Computed values

DFT-PBEsol gives SrB2PbO6 in R-3 a formation energy of -2.2 eV/atom.
DFT-r2SCAN gives orthorhombic MoMn₂AlB₄ in Pmmm, No. 47 a formation energy of -0.4 eV/atom.
r²SCAN+rVV10 gives cubic ordered Mg₁.₅Zn₁.₅P₂ in P4̄3m, No. 215 (remark: doubtful: it includes the strain energy of another functional's geometry) a formation energy of -0.4 eV/atom.
OFR2 predicts that Cs2ReF6 in P-3m1 (remark: doubtful: it includes the strain energy of another functional's geometry) has a formation energy of -2.5 eV/atom.
DFT-HSE06 predicts that tetragonal BaCeMn₂O₆ in P4/mmm, No. 123 (remark: doubtful: it includes the strain energy of another functional's geometry) has a formation energy of -2.5 eV/atom.
MACE-MPA-0 (machine-learned potential) gives orthorhombic Sc₃ZnS in Cmcm, No. 63 a formation energy of -0.9 eV/atom.
MACE-MPA-0 (machine-learned potential) gives tetragonal WV₄ in I4/m, No. 87 a formation energy of 0.0 eV/atom.
mBEEF gives W2MoVTe8 in P3m1 (remark: doubtful: it includes the strain energy of another functional's geometry) a formation energy of -0.2 eV/atom.
rev-vdW-DF2 predicts that trigonal HgSiS in P3m1, No. 156 has a formation energy of -0.1 eV/atom.
DFT (LDA) predicts that cubic MnCo₇ in Fm3̄m, No. 225 (remark: doubtful: it includes the strain energy of another functional's geometry) has a formation energy of 0.1 eV/atom.
r²SCAN+rVV10 gives monoclinic TaNbPdTe₆ in Cm, No. 8 a formation energy of -0.4 eV/atom.
DFT-r2SCAN predicts that trigonal Sn₃Ge₂Si in P3m1, No. 156 has a formation energy of 0.1 eV/atom.
DFT-r2SCAN gives cubic YNi₄Cd in F4̄3m, No. 216 a formation energy of -0.3 eV/atom.
SevenNet-l3i5 (machine-learned potential) predicts that monoclinic Mg₃Y₂CuAu in C2, No. 5 (C2 order) has a formation energy of -0.3 eV/atom.
DFT-r2SCAN gives tetragonal NdPd₂Pb₂ in I4/mmm, No. 139 (remark: not the ground state; doubtful) a formation energy of -0.5 eV/atom.
DFT-r2SCAN gives Zr2Nb2Si3 in C2/m a formation energy of -0.5 eV/atom.
DFT-r2SCAN predicts that orthorhombic SrCa₄Bi₂O₂ in Pmm2, No. 25 has a formation energy of -2.0 eV/atom.
DFT-HSE06 predicts that monoclinic Cu₂HgGeSeS₂Te in Cm, No. 8 has a formation energy of -0.3 eV/atom.
DFT-HSE06 predicts that tetragonal BaCa₂GaO₄F in I4/mcm, No. 140 has a formation energy of -2.9 eV/atom.
MS2 predicts that InSbTe2 in C2/m (remark: doubtful: it includes the strain energy of another functional's geometry) has a formation energy of -0.1 eV/atom.
DFT-HSE06 gives orthorhombic Hf₃TaAu₈ in Immm, No. 71 (remark: doubtful: it includes the strain energy of another functional's geometry) a formation energy of -0.4 eV/atom.
DFT-r2SCAN predicts that orthorhombic Rb₂Ag₂HfSe₄ in C222, No. 21 has a formation energy of -1.1 eV/atom.
LAK gives Sr2Pd4ZnPb3 in P-4m2 (remark: doubtful: it includes the strain energy of another functional's geometry) a formation energy of -0.4 eV/atom.
DFT-r2SCAN predicts that tetragonal Pt₂Ni₂GeSi in P4mm, No. 99 has a formation energy of -0.5 eV/atom.